GGA-PBEsol run on Nb2ReAu2 in I4/mmm finished: theoretical energy gap = 0.00 eV
HSE run on TaAl2NaN4 in R-3m finished: theoretical energy gap = 1.91 eV
HSE run on VMgAgO4 in Cmcm finished: theoretical energy gap = 3.64 eV
r²SCAN run on NbTi2S6 in P-3m1 finished: theoretical energy gap = 0.00 eV
HSE run on Cs2PoSeS in C2/m finished: theoretical energy gap = 1.14 eV
HSE run on antifluorite Li2Te finished: theoretical energy gap = 3.20 eV
r2SCAN+U+rVV10 run on CsMnCrBr6 in F-43m finished: theoretical energy gap = 0.46 eV
r²SCAN run on Sn2Tc4Ac in Cmmm finished: theoretical energy gap = 0.00 eV
HSE run on Nb2NaRbO6 in R3 finished: theoretical energy gap = 3.76 eV
HSE run on MgCa2SrSi2 in Pmc2_1 finished: theoretical energy gap = 0.60 eV
HSE run on MgAs2O6 in P-31m finished: theoretical energy gap = 5.34 eV
HSE run on AlSi2O8P in P1 finished: theoretical energy gap = 7.16 eV
GGA-PBEsol run on Mo6NaS8 in R-3 finished: theoretical energy gap = 0.00 eV [experiment: band gap = 0 eV (Chevrel, a metal, no gap)]
HSE06+D3 run on Li2NH2Br in Pm finished: theoretical energy gap = 4.93 eV
HSE run on InNbO2Cl2 in Amm2 finished: theoretical energy gap = 2.47 eV
HSE run on RhNiP3S in Pc finished: theoretical energy gap = 0.30 eV